CoAlGe [P4/nmm], +2% biaxial strain in the (110) plane, other dimensions held | PBEsol+DMFT | max. long-lived d moment (PM state): 0.304 μB | maximum instantaneous local moment of a d shell: 1.368 μB | QP mass enhancement: 1.528
Ti6ZnAs2 [P-62m, #189] | r2SCAN | formation energy per atom: -0.7 eV per atom
YCo2Ge2 [I4/mmm, #139], -1.5% biaxial strain in the (001) plane | WC | density of states within about 0.2 eV of the Fermi energy: 0.547 states/eV per atom
Mg2LaZn4 [I4/mmm, #139] | HSE06 | theoretical band gap E_g: 0.0 eV